{"compound": "Y3SbTe2", "space_group": "Immm", "method": "r2SCAN+D3(BJ)", "ΔE_f [eV atom⁻¹]": -1.57}
{"compound": "TiCu2", "space_group": "Cmcm", "method": "AM05", "remark": "doubtful: it includes the strain energy of another functional's geometry", "ΔE_f [eV atom⁻¹]": -0.11}
{"compound": "Mg3Au2Ag3", "space_group": "P-62m", "method": "SevenNet-0 (machine-learned potential)", "ΔE_f [eV atom⁻¹]": -0.35}
{"compound": "BaGaBO3F2", "space_group": "P6_3/m", "method": "r2SCAN+D4", "ΔE_f [eV atom⁻¹]": -3.09}